{"compound": "Hf2Si (dihafnium silicide)", "space_group": "I4/mcm", "method": "r2SCAN + SOC", "remark": "not checked against measurements", "e-ph coupling constant": 0.247, "a-axis transport EPC constant": 0.231, "transport electron-phonon coupling constant λtr along c": 0.276, "logarithmically averaged phonon energy ħω_log [meV]": 16.3}
{"compound": "CoW2B2", "space_group": "Immm", "method": "GGA-PBEsol", "remark": "not checked against measurements", "e-ph coupling constant": 0.311, "a-axis transport EPC constant": 0.342, "transport e-ph coupling strength in the b direction, λtr,b": 0.362, "transport electron-phonon coupling constant λtr along c": 0.353, "logarithmically averaged phonon energy ħω_log [meV]": 29.0}
{"compound": "Cu3Au-type Ir3Hf", "method": "r²SCAN", "remark": "not checked against measurements", "e-ph coupling constant": 0.354, "transport lambda from the Eliashberg transport spectral function, 2∫α²_trF(ω)/ω dω": 0.370, "logarithmically averaged phonon energy ħω_log [meV]": 16.3}
{"compound": "CsCl-type RhMg", "method": "r2SCAN + SOC", "remark": "not checked against measurements", "e-ph coupling constant": 0.187, "transport lambda from the Eliashberg transport spectral function, 2∫α²_trF(ω)/ω dω": 0.199, "logarithmically averaged phonon energy ħω_log [meV]": 14.8}